Formula; Case; Theory; Remark; C_Q(⁷¹Ga) [MHz]; η_Q
InGaZnO4 with an amorphous structure; "Ga atom (neighbours O at 1.84, 1.87 and 1.89 Å; H at 1.60 Å; nearest metal Zn at 2.72 Å; 1.6 Å from the defect) at interstitial H (charge -1; as H on metal; nearest metals Ga at 1.6 Å, Zn at 1.8 Å, Zn at 2.9 Å, Ga at 3.1 Å and Zn at 3.5 Å)"; LAK on r²SCAN geometries; "such values missed their lab check; a learned potential made the glass; usually not the lowest form at this charge; includes a lasting rearrangement of the glass"; 13.3; 0.69